DFT results

Ga2ScAlO6 in C2/m, on the lattice of Lu2ScAlO6 by HSE06 -> average nearest-neighbour interatomic distance 1.908 Å, average Ga-site bond length (5 nearest neighbors) 2.036 Å
tetragonal Ir2CoAl4 in P4/mmm, tetragonal, cell parameters taken from Cu2CoAl4 by r2SCAN -> average nearest-neighbour interatomic distance 2.485 Å, average Ir-site bond length (8 nearest neighbors) 2.490 Å